Calculated properties

r²SCAN on HSE06 geometries predicts that a nearest-neighbor Hf_In–Zn_In pair in cubic In₂O₃ (charge +1, spin 1/2, on the In site with 6 O at a mean 2.19 Å and the In site with 6 O at a mean 2.19 Å, about C1 symmetry, nucleus: In with 6 O at 2.12 to 2.43 Å, 2.43 Å from the atom with the most spin) (remark: a lower, rearranged state exists; the isotropic part lacks core polarization) has a ¹¹⁵In isotropic hyperfine constant of -143 MHz and an axial hyperfine parameter b for indium-115 (with A∥ = a + 2b) of 1.38 MHz.